Computed values

r²SCAN+rVV10 gives Se3TeW2 (P-6m2) an electrons per atom (filled shells, W 5d) of 5.0, a band centre from the valence band top (filled shells, W 5d) of -3.17 eV, an electrons per atom (filled shells, Te 5s) of 1.8, a band centre from the valence band top (filled shells, Te 5s) of -11.36 eV, an electrons per atom (filled shells, Te 5p) of 4.1 and a band centre from the valence band top (filled shells, Te 5p) of -3.34 eV.

r²SCAN gives Al8Cu4Th (I4/mmm) an electrons per atom (filled shells, Al 3p) of 2.3 and a band centre from the Fermi level (filled shells, Al 3p) of -4.35 eV.

r²SCAN predicts that CaMnSi (P4/nmm) has an electrons per atom (filled shells, Mn 3d) of 5.6, a band centre from the valence band top (filled shells, Mn 3d) of -3.35 eV, an electrons per atom (filled shells, Si 3p) of 4.0 and a band centre from the valence band top (filled shells, Si 3p) of -2.47 eV.

r²SCAN predicts that GaNb2Ta (P4/mmm) has an electrons per atom (filled shells, Ga 4p) of 2.3 and a band centre from the Fermi level (filled shells, Ga 4p) of -2.80 eV.